Computed values

Crystal, System, Functional, Remark, Binding energy (positive if bound) relative to 2 free H atoms (charge +2 before and after) [eV], Binding energy (positive if bound) relative to 2 free H atoms (Fermi level at the CBM of amorphous In3GaZn2O8) [eV]
an O vacancy with added 2 H near the interface of amorphous Al2O3 on amorphous In3GaZn2O8, 5.2 Å into the amorphous Al2O3 from interface 1, r2SCAN meta-GGA, one site in one model; a nearby site is lower; a lower state of another sort isn't counted; a lower structure may be missing; not checked against measurements, 5.43, 5.43